Computed values

Formula, Case, Theory, Remark, Result
cyclo[CH2CH2CH2CHCHCH] adsorbed on Mo(321), -, optB88-vdW//rev-vdW-DF2, the same calculation in rev-vdW-DF2 missed its lab check, formation energy w.r.t. CH4(g) + H2(g) 3.38 eV
AlCp adsorbed on Al-terminated θ-CuAl2(001) precovered with 10.9 Al per nm², periodic surface cell of 1.46 square nanometres, r²SCAN+rVV10//rev-vdW-DF2, the same calculation in rev-vdW-DF2 missed its lab check on clean surfaces, formation energy (against AlCp(g)) -2.18 eV